Simulation summary

formula & symmetry & functional & remark & CoSi2–RuSi2 mixing energy (Fm-3m endmembers as reference) [meV atom⁻¹] \\
\hline
CoRu3Si8 & Pm-3m & r²SCAN & doubtful: it includes the strain energy of another functional's geometry & -18.38 \\
CoRuSi4 & P4/mmm & MACE-MPA-0 (machine-learned potential) & doubtful: the cell and its end members may not have kept one structure & -4.335 \\